Simulation summary

At the r2SCAN+rVV10 level, a (110) slab of cubic Ni3 Sb4 Th3 (I-43d) (another cut, no spin) (remark: may be polar) shows a surface energy of 1.72 J/m^2.
According to r2SCAN+rVV10, a (010) slab of orthorhombic Cl8 Ir1 Pt1 (C222) (remark: may be polar) has a surface energy of 0.45 J/m^2.
At the r2SCAN+rVV10 level, the (001) surface of IrTlGe (P4/nmm) shows a surface energy of 0.20 J/m^2.
According to r2SCAN meta-GGA, a (010) slab of CrB-type ZrAl has a surface energy of 1.91 J/m^2.
At the r2SCAN+rVV10 level, a (11-22) slab of trigonal N2 Pa2 Te1 (P-3m1) shows a surface energy of 1.34 J/m^2.
According to r2SCAN+rVV10, the (10-2) surface of SnCl4 (P21/c) has a surface energy of 0.24 J/m^2.
At the r2SCAN meta-GGA level, a (001) slab of tetragonal Ag3 Te2 (P4/nmm) shows a surface energy of 0.10 J/m^2.
According to r2SCAN meta-GGA, a (110) slab of cubic Ca1 Pt1 (Pm-3m) has a surface energy of 0.88 J/m^2.